{"formula": "Zn2La", "sg": "No. 74", "xc": "derived from the RPA on formation and cohesion (on PBEsol's orbitals)", "RPA formation energy of the compound per Zn atom [eV]": -0.53}
{"formula": "YZn2", "sg": "Imma", "xc": "derived from the RPA on formation and cohesion (on PBEsol's orbitals)", "RPA formation energy of the compound per Zn atom [eV]": -0.66}